Simulation summary

Formula & Space group & System & Functional & Remark & Result \\
\hline
GaAl4P4Bi & R3m & - & PET-OMAD-S (machine-learned potential) & - & lowest optical phonon at the zone centre (negative if imaginary) 35.53 cm⁻¹ \\
In$_2$Al$_4$As$_5$Sb & P3m1, No. 156 & - & HSE & - & formation energy -0.45 eV/atom \\
tantalum phosphide & P-62m, No. 189 & - & r²SCAN & - & formation energy -0.41 eV/atom \\
Mn5Ni & Amm2 & - & GGA-PBEsol & - & formation energy -0.03 eV/atom \\
K$_5$CuAs$_2$ & R-3m, No. 166 & - & DFT-LDA & - & mean electron effective mass 0.17 m_e \\
ordered GeSe$_{0.25}$Te$_{0.75}$ & Pm, No. 6 & at 4 gigapascals & GGA-PBEsol & - & volume 23.4 Å³/atom \\
TiCrAs & P-62m & - & LAK & - & formation energy -0.40 eV/atom \\
V3Mn4Si & R-3m & -2% uniaxial strain along [1-100] & GGA-PBEsol & - & net magnetic moment 0.11 μB/atom \\
CdMoF$_6$ & R-3, No. 148 & - & PBEsol0 & - & calculated band gap 2.96 eV \\
Ba$_2$YInAg$_2$S$_2$Se$_4$ & C2/m, No. 12 & -0.75% uniaxial strain parallel to [100] & r²SCAN & - & volume 25.7 Å³/atom \\
LuY$_5$Bi$_6$ & C2/m, No. 12 & - & PET-OMAD-S (machine-learned potential) & without LO-TO splitting & highest zone-center phonon frequency 159 cm-1 \\
Pb$_4$SSe$_2$Te & Cccm, No. 66 & - & MN12-SX & - & median energy of the optical transitions 3.245 eV \\
Ti$_2$NbVSi$_4$ & Pmmm, No. 47 & -4.5% biaxial strain parallel to (010) & PET-OMat-S (machine-learned potential) & - & volume 13.9 Å³/atom \\
MgPb$_3$Se$_4$ & P-43m, No. 215 & - & DFT-LDA & doubtful: the cell is unstable against strain in DFT & elastic constant C11 41.78 GPa; elastic constant C12 37.82 GPa; elastic constant C44 -10.19 GPa \\
Fr3HI2 & P-3m1 & - & GGA-PBEsol & - & mean electron effective mass 0.41 m_e \\
NiIn$_4$ & I4$_1$/a, No. 88 & - & PET-OMat-S (machine-learned potential) & - & bulk modulus 49 GPa \\